Calculated properties

Crystal & Case & Method & Remark & Base-10 logarithm of the reverse rate constant (s⁻¹) including zero-point energy at 125 °C & Base-10 logarithm of the reverse rate constant (s⁻¹) including zero-point energy at 400 °C \\
\hline
model 2 of the a-SiO$_2$/a-InGaZnO$_4$ interface with a nearby oxygen vacancy & 1.8 Å into the amorphous SiO2 from interface 1, total charge 0, reaction: Si-Si + HF → Si-F + H-Si & HSE06 + transition-state theory with a kT/h prefactor & one path at one site in one model; may include a change elsewhere in the stack; not checked against measurements & -34.4 & -14.9 \\
SiO$_2$ on (110) silicon & Si dangling bond (backed by three Si, a centre of the Pb family) near the interface, 0.9 Å into the Si from interface 1, total charge 0, reaction: Si• + H2O → Si-OH + H & r2SCAN+rVV10 + transition-state theory with a kT/h prefactor & one path at one site in one model; the bonds that change differ from those named; the released atom ends up bonded, not free; not checked against measurements & 2.1 & 6.8 \\